DFT results

Within r2SCAN meta-GGA, tantalum niobium germanide (TaNb$_{8}$Ge) (space group R$\bar{3}$m, rhombohedral) is found to have a shear modulus of 31 GPa and a Young's modulus of 89 GPa.